{"compound": "La2AgAu3Sn4", "space_group": "P-4m2", "system": "neutral silver on the tin site (AgSn) (site 2 of 3), 30-atom supercell", "method": "N12", "density of states within about 0.4 eV of the Fermi level [states/eV per atom]": 0.486}
{"compound": "LaYSi2O7", "space_group": "C2", "method": "BEEF-vdW", "formation energy [eV/atom]": -3.3}
{"compound": "PdPtGe (10-10)", "space_group": "P63mc", "system": "film thickness 10.6 Å", "method": "PET-OMAD-S (machine-learned potential)", "surface energy [J/m2]": 1.8}
{"compound": "RaPtBr2Cl4", "space_group": "C2", "method": "DFT (r2SCAN)", "hole mass (harmonic mean over directions) [m_e]": 1.763, "energy of mixing from RaPtCl6 and RaPtBr6 in the R-3m structure [meV/atom]": 8.574}
{"compound": "Sr2LaCoMnO7", "space_group": "I4mm", "method": "DFT (r2SCAN)", "density of states within about 0.4 eV of the Fermi level [states/eV per atom]": 0.213, "spin polarisation near the Fermi level [%]": -30.72, "largest spin moment on one atom [μB]": 2.882}
{"compound": "LaOH (110)", "space_group": "F-43m", "system": "film thickness 7.9 Å", "method": "hybrid DFT (HSE06)", "theoretical smallest direct gap [eV]": 4.308}
{"compound": "ordered Ba0.5Sr0.5Te (11-20)", "space_group": "R3m", "system": "film thickness 4.7 Å", "method": "PET-MAD-S 1.6 (machine-learned potential)", "surface energy [J/m2]": 0.5}
{"compound": "Sr2LaAg6", "space_group": "P6/mmm", "system": "(10-10) surface, 21.3 Å film", "method": "DFT (r2SCAN)", "work function [eV]": 3.2}
{"compound": "Ba2AgCu (010)", "space_group": "P21/m", "system": "film thickness 6.9 Å", "method": "DFT (LDA)", "theoretical band gap [eV]": 0.0}
{"compound": "Mg2Pd", "space_group": "I41/amd", "system": "neutral vacancy on the magnesium sublattice (VMg) (6-fold site), 48-atom supercell", "method": "r²SCAN+SOC", "density of states within about 0.4 eV of the Fermi level [states/eV per atom]": 0.372}
{"compound": "stannite-type Cu2CoGeS4", "system": "cadmium atom occupying a copper lattice site (CdCu), 1 of 8 replaced", "method": "DFT (r2SCAN)", "remark": "not the ground state", "lattice constant a [Å]": 5.297, "lattice constant c [Å]": 10.59, "mean distance from the doped site to its 4 nearest neighbours [Å]": 2.490, "change in volume per atom [%]": 2.363}
{"compound": "Sc6Cu5Zn (010)", "space_group": "Cmmm", "system": "film thickness 6.8 Å", "method": "DFT-PBEsol", "work function [eV]": 3.6}